Computed values

Compound; System; Theory; Remark; ⁷¹Ga NMR quadrupolar coupling parameter C_Q [MHz]
Ga2O3 with an amorphous structure; Ga atom (bonded to 5 O at 1.87 to 2.34 Å), pristine, quenched model 5; HSE06 on r²SCAN geometries; "such values missed their lab check; a learned potential made the glass"; 14.4
amorphous Ga-Zn mixed oxide with a molar Ga-to-Zn ratio of 1:1; "Ga atom (bonded to 4 O; 1.73 Å from the defect) at an O vacancy (charge +2; the missing O was bonded to 2 Ga and 1 Zn; nearest metals Ga at 1.7 Å, Ga at 2.0 Å, Zn at 2.3 Å, Ga at 2.6 Å and Ga at 2.7 Å)"; HSE06 on r²SCAN geometries; "such values missed their lab check; a learned potential made the glass"; 17.2
amorphous oxide with a metal composition of In:Ga:Zn = 1:4:1; "Ga atom (bonded to 4 O; 3.40 Å from the defect) at interstitial H (charge -1; as H on metal; nearest metals Zn at 1.7 Å, In at 1.8 Å, Ga at 2.8 Å, Ga at 2.9 Å and Ga at 3.4 Å)"; HSE06 on r²SCAN geometries; "such values missed their lab check; a learned potential made the glass; usually not the lowest form at this charge"; 15.3
amorphous Ga-Zn mixed oxide with a molar Ga-to-Zn ratio of 2:1; "Ga atom (bonded to 4 O; to 5 O without the defect; 2.22 Å from the defect) at an O vacancy (charge 0; the missing O was bonded to 2 Ga and 2 Zn; nearest metals Zn at 2.1 Å, Ga at 2.2 Å, Ga at 2.2 Å, Zn at 2.3 Å and Ga at 3.5 Å)"; HSE06 on r²SCAN geometries; "such values missed their lab check; a learned potential made the glass"; -19.4